## Al₄ZnPd in R3̄m, (112̄0)-oriented surface, 6.2 Å film
r2SCAN results
density of electronic states g(E) within roughly 0.2 eV on either side of the Fermi level: 0.424 states/eV per atom

## ordered GaSe₀.₆₂₅S₀.₃₇₅ in P3m1, Ga-site Zn (site 7 of 8), 1 in 24
PBE+D3(BJ) results
unit-cell parameter a: 3.730 Å
cell length c: 30.99 Å
mean dopant–neighbour distance over the 4 closest atoms: 2.429 Å
change in average atomic volume: -0.847 %

## WTaN₂ in Pmm2, neutral missing Ta atom, 32-atom cell
r2SCAN results
density of electronic states g(E) within roughly 0.4 eV on either side of the Fermi level: 0.261 states/eV per atom

## Cd₃SSeTe in P3m1, under -1.5% of biaxial strain in the (0001) plane (on the ordered crystal's own axes)
HSE06 results
calculated widest band gap in the vicinity of the Fermi level: 0.819 eV
calculated energy gap between occupied and unoccupied states: 0.819 eV

## β-TaNO in P21/c, P substituting for O, 1 in 8
BLYP results
remark: doubtful: it includes the strain energy of another functional's geometry
substitution energy: 7.82 eV

## CoAg in R-3m, (11-20) surface, 8.1 Å film
PBE results
density of electronic states g(E) within roughly 0.2 eV on either side of the Fermi level: 1.114 states/eV per atom
spin polarization around the Fermi energy: -68.03 %
largest atomic spin magnetic moment: 1.851 μB

## NiFeB in Ima2, (010)-oriented surface, 5.0 Å film
LDA results
remark: doubtful: it includes the strain energy of another functional's geometry
specific surface energy: 3.80 J/m^2

## ZnO in P42/mnm, neutral O vacancy, 32-atom cell, Zn-rich
MACE-MPA-0 (machine-learned potential) results
formation energy E_f: 1.11 eV

## Ti2TaPd3Si2Ge in Pm
SevenNet-0 (machine-learned potential) results
compression modulus: 163 GPa

## ordered Sn₀.₅Ge₀.₅Sb₂Se₂Te₂ in Cm, two-dimensional (2D) nanosheet, 1 layer
rVV10 results
remark: doubtful
electron affinity χ: 4.94 eV

## half-Heusler NiScSb, Ni-site Au, 1 in 8
mBJ results
remark: doubtful
net spin magnetisation per cell: 0.001 μB
largest atomic spin magnetic moment: 0.000 μB

## LaSbTe in P4/nmm, neutral La vacancy, 24-atom cell, from the pure elements
PET-OMat-S (machine-learned potential) results
formation energy E_f: 5.53 eV

## Pt₂Si in P31m
optB88-vdW results
density of electronic states g(E) within roughly 0.4 eV on either side of the Fermi level: 0.190 states/eV per atom

## Hf₂GeN₄ in Imma
PET-OMat-S+D3(BJ) (machine-learned potential) results
Debye characteristic temperature from elastic data: 459.0 K

## Bi₂ZnTe₄ in R3̄m, two-dimensional (2D) nanosheet, 2 layers
rev-vdW-DF2 results
electron affinity χ: 4.65 eV

## ordered GaTe₀.₂₅Se₀.₃₇₅S₀.₃₇₅ in P3m1
PET-OMat-S+D3(BJ) (machine-learned potential) results
V/N: 24.6 A^3/atom

## PbFeRu₂ in Fm3̄m, (110)-oriented surface, 11.0 Å film
LDA results
density of electronic states g(E) within roughly 0.2 eV on either side of the Fermi level: 1.190 states/eV per atom
spin polarization around the Fermi energy: 21.20 %
largest atomic spin magnetic moment: 3.037 μB

## Fe₆LiSi₂Ge₂ in R3m
PET-OMat-S (machine-learned potential) results
compression modulus: 145 GPa

## ordered Si₀.₅Ge₀.₅O₂ in Cmmm, neutral missing Ge atom, under -2.25% of biaxial strain in the (001) plane ({001} on the underlying tetragonal axes), 24-atom cell, from the pure elements
MACE-MPA-0 (machine-learned potential) results
formation energy E_f: 10.23 eV

## MnLiAsO₄ in Pnma
HSE06 results
remark: not the ground state
net magnetic moment μ: 0.71 μB/atom

## Cu2GaBSe4 in I-4, neutral Ga vacancy, 32-atom cell
LDA results
average outward displacement of the defect's nearest neighbors: -0.163 Å
maximum atomic displacement in the host lattice: 0.166 Å

## MoSi2-type Al₂Fe
EAM (force field) results
V/N: 14.9 A^3/atom

## SnAg₆Sb in Pmm2, Sn-site Zn, 1 in 4
PBE results
density of electronic states g(E) within roughly 0.4 eV on either side of the Fermi level: 0.280 states/eV per atom

## stishovite (SiO₂), (001)-oriented surface, 6.7 Å film
PBE results
electron affinity χ: 4.64 eV
experiment: SiO2 (amorphous): electron affinity 0.9 eV (298 K)

## CdI2-type MgBr₂, two-dimensional (2D) nanosheet, 4 layers
PBE+D3 results
calculated E_gap: 4.65 eV
experiment: bulk MgBr2 (P-3m1): band gap 8.2 eV

## NbBiK₂O₆ in Fm3̄m
PBEsol results
V/N: 13.5 A^3/atom

## wurtzite CdSe in P6₃mc, Se-site As, 1 in 18
PBEsol results
remark: doubtful
net spin magnetisation per cell: 0.263 μB
largest atomic spin magnetic moment: 0.047 μB

## CoNiSi4 in P4/mmm
PBE results
V/N: 13.0 A^3/atom

## VZrC₂ in R3̄m
MACE-MPA-0 (machine-learned potential) results
V/N: 11.0 A^3/atom

## Al₂InP₂As in Imm2
PBEsol results
electron effective mass: 0.33 mₑ

## ordered InP₀.₆As₀.₄ in R3m, (112̄0)-oriented surface, 8.6 Å film
PBEsol+D3(BJ) results
remark: doubtful: it includes the strain energy of another functional's geometry
specific surface energy: 0.85 J/m^2

## CdZn2S3 in I-4m2, (100) surface, 3.9 Å film
LDA results
specific surface energy: 0.60 J/m^2